We ran HSE06 hybrid DFT on Nb at the Si position (Nb_Si) in zircon (ZrSiO4) (remark: less sure for a partly filled d or f shell; the host's gap may be too narrow; this method missed its lab check) and found that its transition level ε(+1/0) measured from the VBM is 4.76 eV, its transition level ε(+1/0) measured down from the CBM is 1.69 eV, its transition level ε(0/-1) measured from the VBM is 5.59 eV and its transition level ε(0/-1) measured down from the CBM is 0.86 eV.

When substitutional Bi on the Mo site in freestanding 2H-MoS2 monolayer is calculated with rev-vdW-DF2 (remark: such values missed their lab check), the transition level ε(-1/-2) measured from the VBM is 2.21 eV, the transition level ε(-1/-2) measured down from the CBM is -0.48 eV and the vacuum-aligned ε(-1/-2) is -3.95 eV.

We ran DD-RSH-CAM on an interstitial C atom (C_i) in sellaite (magnesium fluoride) (remark: a lower state may be missing; the host's gap may be too wide; this method missed its lab check) and found that its transition level ε(+4/+2) measured from the VBM is 5.77 eV, its transition level ε(+4/+2) measured down from the CBM is 8.44 eV, its transition level ε(+2/0) measured from the VBM is 8.30 eV, its transition level ε(+2/0) measured down from the CBM is 5.91 eV, its transition level ε(0/-1) measured from the VBM is 10.67 eV and its transition level ε(0/-1) measured down from the CBM is 3.54 eV.

When interstitial As in 2H-MoSe2 (P63/mmc) is calculated with r²SCAN+rVV10 with HSE06 band edges (remark: a lower state may be missing; a charge may not be stable), the transition level ε(+3/+2) measured from the VBM is 0.09 eV and the transition level ε(+3/+2) measured down from the CBM is 1.31 eV.

We ran rev-vdW-DF2 on Fe_W+V_Se defect complex in free-standing 2H-WSe2 single layer (remark: such values missed their lab check) and found that its transition level ε(-1/-2) measured from the VBM is 2.42 eV, its transition level ε(-1/-2) measured down from the CBM is -0.82 eV and its vacuum-aligned ε(-1/-2) is -2.89 eV.

When C on N's site next to Si on Al's site in wurtzite AlN (P63mc) (in its lowest form at each charge) is calculated with r2SCAN meta-GGA (remark: not checked against measurements), the transition level ε(+1/0) measured from the VBM is 0.50 eV, the pressure coefficient of the (+1/0) transition level relative to the valence band maximum is -2 meV/GPa and the pressure derivative of the (+1/0) level depth below the conduction-band minimum is 44 meV/GPa.

We ran HISS on an interstitial Fe atom (Fe_i) in low quartz (silicon dioxide) (total magnetization (μB): 3 for q = -1, 2 for q = -2, metastable minimum for q = -1) (remark: this method missed its lab check) and found that its transition level ε(-1/-2) measured from the VBM is 7.46 eV and its transition level ε(-1/-2) measured down from the CBM is 1.52 eV.

When As at the Zn position (As_Zn) in wurtzite zinc(II) oxide (P63mc, hexagonal) (lowest-energy configuration for each charge state) is calculated with r2SCAN meta-GGA (remark: not checked against measurements), the transition level ε(+3/+1) measured from the VBM is 0.67 eV, the pressure coefficient of the (+3/+1) transition level relative to the valence band maximum is -26 meV/GPa and the pressure derivative of the (+3/+1) level depth below the conduction-band minimum is 36 meV/GPa.

We ran DD-RSH-CAM on Ta on Zn's site in ZnTe (F-43m) (remark: spin-orbit coupling matters here, and is left out; less sure for a partly filled d or f shell) and found that its transition level ε(+2/+1) measured from the VBM is 0.30 eV, its transition level ε(+2/+1) measured down from the CBM is 2.51 eV, its transition level ε(+1/0) measured from the VBM is 1.82 eV, its transition level ε(+1/0) measured down from the CBM is 0.99 eV, its transition level ε(0/-1) measured from the VBM is 2.27 eV and its transition level ε(0/-1) measured down from the CBM is 0.54 eV.

When Ir at the Si position (Ir_Si) in disilicon dinitride oxide (Cmc21, orthorhombic) is calculated with r²SCAN with HSE06 band edges (remark: spin-orbit coupling matters here, and is left out; less sure for a partly filled d or f shell; a charge may not be stable; the carriers may be the host's own; the host's gap may be too narrow), the transition level ε(+2/+1) measured from the VBM is 0.23 eV and the transition level ε(+2/+1) measured down from the CBM is 6.38 eV.

When Si on Zr's site in HfZrO4 (P-1) (an ordered alloy) is calculated with G0W0 from r²SCAN + r²SCAN relaxation energies (remark: the host's gap may be too narrow; not converged with the cell's size; not checked against measurements), the transition level ε(-1/-2) measured from the VBM is 5.12 eV.

We ran r²SCAN with HSE06 band edges + a polaron self-interaction correction on Y at the Ti position (Y_Ti) in tetragonal barium titanium oxide (remark: the perfect host is probably unstable at 0 K; less sure for a partly filled d or f shell; the host's gap is unsure; this method missed its lab check) and found that its transition level ε(0/-1) measured from the VBM is 0.35 eV and its transition level ε(0/-1) measured down from the CBM is 2.96 eV.